Calculated properties

| formula | space group | theory | result |
|---|---|---|---|
| FrTaN2 | I-42d | DFT (r2SCAN) | energy above hull (E<sub>hull</sub>) 0.0 meV atom⁻¹; density 8.12 g/cm³; heat of formation with spin-orbit effects included -1.082 eV/atom |
| Cs3AsCl6 | P21/c | r2SCAN + SOC | r²SCAN energy gap with spin-orbit interaction 3.69 eV |
| RbKGeTeSe<sub>2</sub> | No. 12 | r2SCAN+rVV10 | germanium 4p occupation number per atom 2.4; tellurium 5s occupation number per atom 1.8; centroid of the occupied Te 5s PDOS (E<sub>VBM</sub> = 0) -10.61 eV; tellurium 5p occupation number per atom 4.4; centroid of the occupied Te 5p PDOS (E<sub>VBM</sub> = 0) -2.10 eV; selenium 4p occupation number per atom 4.8 |
| Nd<sub>3</sub>CuGeS<sub>7</sub> | No. 173 | DFT (r2SCAN) | sulfur 3p occupation number per atom 4.7; centroid of the occupied S 3p PDOS (E<sub>VBM</sub> = 0) -2.57 eV |
| C<sub>22</sub>H<sub>20</sub>CoN<sub>6</sub>O<sub>10</sub> | No. 2 | r2SCAN+rVV10 | mean Co spin moment together with the spin it induces in its surroundings 3 Bohr magnetons |
| Ca<sub>6</sub>AuGa<sub>5</sub> | No. 65 | DFT (r2SCAN) | N(E<sub>F</sub>) 0.49 per eV per atom |
| Fe<sub>2</sub>RuZnC | No. 123 | DFT (r2SCAN) | magnetization M 0.00 μ_B/atom |
| SrPtIn<sub>5</sub> | No. 123 | DFT (r2SCAN) | N(E<sub>F</sub>) 0.33 per eV per atom |